Computed values

Ga2 Hf1 Ti2 (space group P4/mbm, no. 127) was studied in SG4, where its average DOS within approximately ±0.2 eV of the Fermi level equals 1.005 states/eV per atom.

Within r2SCAN+D3(BJ)-ATM, the (10-10) surface of Ti6N2O (space group P-31m) (13.4 Å film) is found to have an average DOS within approximately ±0.2 eV of the Fermi level of 0.621 states/eV per atom.

The (001) surface of Ca3RhCu (space group Pmmn) (6.5 Å film) was studied in optB88-vdW (remark: doubtful), where its average DOS within approximately ±0.2 eV of the Fermi level equals 0.325 states/eV per atom.

A film with its surfaces parallel to the (100) planes of Ba2 Pd1 Pt1 (about 11 Å thick, orientation given in the ordered crystal's axes, with gold in place of the outermost palladium) was studied in DFT-PBEsol, where its average DOS within approximately ±0.2 eV of the Fermi level equals 0.440 states/eV per atom.

a Co4 Ga1 Se8(0 0 1) slab (space group F-43m, no. 216) (15.0 Å thick layer) was studied in DFT (r2SCAN), where its average DOS within approximately ±0.2 eV of the Fermi level equals 0.444 states/eV per atom.

Within DFT (r2SCAN), an Ag2 Pd1 Sn1(11-20) slab (space group P-6m2, no. 187) (9.0 Å thick layer) is found to have an average DOS within approximately ±0.2 eV of the Fermi level of 0.474 states/eV per atom.

The (110) surface of Sr4RhAg2 (space group C2/m) (13.2 Å film) was studied in r2SCAN+rVV10, where its average DOS within approximately ±0.2 eV of the Fermi level equals 0.639 states/eV per atom.

Within vdW-DF2, the (001) surface of NiAu2Zn2 (space group C2/m) (15.9 Å film) is found to have an average DOS within approximately ±0.2 eV of the Fermi level of 0.423 states/eV per atom.

Within r2SCAN+SOC, a C1 Hf2 Sb1(11-20) slab (space group P63/mmc, no. 194) (6.8 Å thick layer) is found to have an average DOS within approximately ±0.2 eV of the Fermi level of 0.441 states/eV per atom.

The (100) surface of Hf3Al2 (space group P42/mnm) (15.0 Å film) was studied in DFT (r2SCAN), where its average DOS within approximately ±0.2 eV of the Fermi level equals 0.986 states/eV per atom.

Within hybrid DFT (HSE06), ZnSn4 (space group Ccce) (remark: doubtful) is found to have an average DOS within approximately ±0.2 eV of the Fermi level of 0.352 states/eV per atom.

Within DFT (r2SCAN), the (100) surface of ZrTi2In5 (space group I4/mmm) (6.4 Å film) is found to have an average DOS within approximately ±0.2 eV of the Fermi level of 0.972 states/eV per atom.

a Mo1 Pt1 Ti3(0 1 0) slab (space group Cmcm, no. 63) (7.9 Å thick layer) was studied in DFT (r2SCAN), where its average DOS within approximately ±0.2 eV of the Fermi level equals 1.042 states/eV per atom.

Within HSEsol, a (100) film of Nb2In5 (about 10 Å thick, with Zn for the outermost In) is found to have an average DOS within approximately ±0.2 eV of the Fermi level of 0.678 states/eV per atom.

Within hybrid DFT (HSE06), a Sc6 Te2 Zn1(10-10) slab (space group P-62m, no. 189) (13.3 Å thick layer) is found to have an average DOS within approximately ±0.2 eV of the Fermi level of 0.689 states/eV per atom.

Ir2 Pd3 (space group R-3m, no. 166) was studied in hybrid DFT (HSE06), where its average DOS within approximately ±0.2 eV of the Fermi level equals 0.951 states/eV per atom.

Within DFT (LDA), Ag3 Sn1 (space group I4/mmm, no. 139) is found to have an average DOS within approximately ±0.2 eV of the Fermi level of 0.293 states/eV per atom and a mean Fermi speed of 9.127 10⁵ m/s.

Within r2SCAN+SOC, a Pd3 Pt2 Y1(0001) slab (space group R-3m, no. 166) (7.0 Å thick layer) (remark: doubtful) is found to have an average DOS within approximately ±0.2 eV of the Fermi level of 0.866 states/eV per atom.

Within mBEEF, La1 Ni2 Zn5 (space group Immm, no. 71) is found to have an average DOS within approximately ±0.2 eV of the Fermi level of 0.516 states/eV per atom.

Fe1 Ni3 (space group P63/mmc, no. 194) was studied in SCAN+rVV10, where its average DOS within approximately ±0.2 eV of the Fermi level equals 0.657 states/eV per atom, its spin polarization P close to the Fermi level equals -60.36 % and its maximum atom-resolved spin moment equals 3.163 μ_B. As measured, Fe1 Ni3 (Cu3Au type (L1_2), Pm-3m) has an ordered moment of 2.97 μB (for Fe, 298 K, neutron diffraction and magnetization).

Within DFT (LDA), Cu1 H2 Ti2 (space group I4/mmm, no. 139) is found to have an average DOS within approximately ±0.2 eV of the Fermi level of 0.690 states/eV per atom.

Within DFT (r2SCAN), Ca2Mg4Zn (space group R-3m) is found to have an average DOS within approximately ±0.2 eV of the Fermi level of 0.491 states/eV per atom.

Within DFT-PBEsol, a film with its surfaces parallel to the (010) planes of Mg2 Si1 Zn1 (about 8 Å thick, orientation given in the ordered crystal's axes, with aluminum in place of the outermost magnesium) is found to have an average DOS within approximately ±0.2 eV of the Fermi level of 0.398 states/eV per atom.

a Ti1 W4(1 0 1) slab (space group I4/m, no. 87) (8.6 Å thick layer) was studied in BLYP, where its average DOS within approximately ±0.2 eV of the Fermi level equals 0.881 states/eV per atom.

Within DFT-PBEsol, a Hf1 Mg1 Ni1 Zn1(1 1 0) slab (space group F-43m, no. 216) (8.9 Å thick layer) is found to have an average DOS within approximately ±0.2 eV of the Fermi level of 0.641 states/eV per atom.

Within DFT-PBEsol, a film with its surfaces parallel to the (110) planes of Al1 Cr4 (~9 Å thick ({310} of the parent cubic lattice), outermost Cr replaced by Mo) is found to have an average DOS within approximately ±0.2 eV of the Fermi level of 0.808 states/eV per atom.

Within DFT-PBEsol, the (110) surface of ScPtAgIn (space group F-43m) (7.0 Å film) (remark: doubtful) is found to have an average DOS within approximately ±0.2 eV of the Fermi level of 0.495 states/eV per atom.

Within r2SCAN-L, Ag2 Ca4 Ga1 (space group R-3m, no. 166) is found to have an average DOS within approximately ±0.2 eV of the Fermi level of 0.555 states/eV per atom.

The (001) surface of Au8ZnAl2 (space group P-1) (13.2 Å film) was studied in SOGGA, where its average DOS within approximately ±0.2 eV of the Fermi level equals 0.302 states/eV per atom.

a Cr1 Ru1 Ta6(1 0 0) slab (space group I4/mmm, no. 139) (4.5 Å thick layer) was studied in r2SCAN+rVV10, where its average DOS within approximately ±0.2 eV of the Fermi level equals 1.296 states/eV per atom.

Al2 Ni1 Sr1 (space group Cmcm, no. 63) was studied in HLE17, where its average DOS within approximately ±0.2 eV of the Fermi level equals 0.448 states/eV per atom.

an Al4 Mg1 Sr1(10-10) slab (space group P6/mmm, no. 191) (16.1 Å thick layer) was studied in HSEsol, where its average DOS within approximately ±0.2 eV of the Fermi level equals 0.504 states/eV per atom.